Simulation summary

When spinel MgIn2O4 (Fd-3m) is calculated with DFT-PBE, the theoretical lowest direct bandgap is 1.982 eV.

We ran Stillinger-Weber (force field) on an isolated sheet of ordered W0.5Mo0.5S2 (in-plane ε_xx = ε_yy = +1.5%) and found that its strain energy is 5.556 meV atom⁻¹ and its mean in-plane 2D stress (positive = tensile) is 2.022 N/m.

We ran MACE-MPA-0 (machine-learned potential) on Ba2YTi3O8 (No. 123) and found that its atomic volume is 13.3 Å3/atom.

We ran PBE+D3(BJ) on SrPbAsBr (No. 25) (at 1.5 GPa) and found that its a-axis length is 4.190 Å, its ρ_calc is 4.691 g cm⁻³, its mean nearest-neighbor separation is 2.840 Å, its distance from arsenic to the closest atom in its first coordination shell is 2.759 Å, its longest As bond length in the first coordination shell is 2.943 Å and its relative change in volume ΔV/V_0 is -5.370 %.

We ran DFT-PBE on hexagonal close-packed Ni and found that its total magnetic moment per atom is 0.63 μ_B/atom. Measurements on Ni (Fm-3m) find a saturation moment per atom of 0.6 μB (bulk value).

We ran vdW-DF-cx on MnAuSb (No. 216) (remark: not the ground state) and found that its theoretical bandgap is 0.00 eV.

We ran DFT-PBEsol on an isolated sheet of SnNBr and found that its conduction band minimum below the vacuum level is 4.70 eV.

When ordered NiGe0.25Si0.75 (No. 6) is calculated with DFT (LDA) (remark: doubtful: it includes the strain energy of another functional's geometry), the E_f is -0.52 eV per atom.

We ran DFT-PBEsol on GeTi3O8 (No. 10) and found that its ρ_calc is 4.681 g cm⁻³, its mean nearest-neighbor separation is 1.924 Å, its a-axis length is 4.566 Å, its unit-cell parameter b is 2.926 Å, its c lattice constant is 9.141 Å and its β (conventional cell) is 90.22 deg.

We ran PBE0@PBE on Mg2LaTe3F (No. 187) (+2.4% (0001) biaxial strain) and found that its theoretical bandgap is 3.19 eV.

We ran DFT-PBEsol on RuNiAl2 (No. 123) (ε_[100] = -0.5%, uniaxial) and found that its atomic volume is 12.5 Å3/atom.

When InGaSb2 (P3m1) (-3% uniaxial strain along [11-20], other dimensions held) is calculated with DFT-PBEsol, the lowest ω_opt(Γ) (< 0 if imaginary) is 26.09 1/cm.